{"compound": "dangling bond on a Si atom back-bonded to three O atoms near the interface between nitrided SiO2 and Si(110)", "system": "at a depth of 6.1 Å in amorphous SiO2 from interface 1", "method": "TASK", "remark": "one site in one model; one charge is only metastable; the same calculation in HSE06 missed its lab check", "(0/-1) charge transition level above the Si VBM [eV]": 2.01}